Calculated properties

compound & case & method & remark & gallium-71 quadrupolar coupling C_Q [MHz] & electric-field-gradient (EFG) asymmetry η \\
\hline
InGaZnO$_{4}$ (amorphous, low density, 5.24 g/cm³) & Ga atom (bonded to 4 O at 1.83 to 1.92 Å), defect-free, quenched sample 6 & r2SCAN & such values missed their lab check; a learned potential made the glass; the sign means little, as η is near 1 & 13.2 & 0.93 \\